DFT results

With HSE, we obtain for Ba2 Cl2 F1 H1 (space group No. 115) an E_form of -2.59 eV atom⁻¹.
Calculations on K2 O4 P1 Tl1 (space group No. 121) with GGA-PBEsol yield an E_form of -1.94 eV atom⁻¹.
With GGA-PBEsol, we obtain for Zr2PtSi2 (space group P4/mbm) an E_form of -1.10 eV atom⁻¹.
With LDA, we obtain for Bi1 Rb1 S1 Te1 (space group No. 160) an E_form of -0.81 eV atom⁻¹.
Calculations on Ge3 Pt1 Sr1 (space group No. 107) with GGA-PBEsol yield an E_form of -0.68 eV atom⁻¹.
Calculations on Hf1 Ir1 Li1 Sn1 (space group No. 216) with RPA@r2SCAN yield an E_form of -0.80 eV atom⁻¹.
Calculations on BiScO3 (space group R3c) with SCAN (remark: doubtful: it includes the strain energy of another functional's geometry) yield an E_form of -2.54 eV atom⁻¹.
With LDA, we obtain for B1 Ga3 P3 Sb1 (space group No. 156) (remark: doubtful: it includes the strain energy of another functional's geometry) an E_form of -0.01 eV atom⁻¹.